BaSr2O3 (space group P-3m1), O monovacancy
functional: the study of a defect (r²SCAN, against HSE06's band edges)
defect's formation energy in mid-gap, under the growth that favours it: -1.10 eV
defect's formation energy in mid-gap on its cheapest site, under the growth that favours it: -1.10 eV

Bi3Ga5O12 (space group Ia-3d), Cu in an interstitial position
functional: the study of a defect (r²SCAN, against HSE06's band edges)
defect's formation energy in mid-gap, under the growth that favours it: 2.86 eV
interstitial's formation energy in mid-gap, from its element: 2.86 eV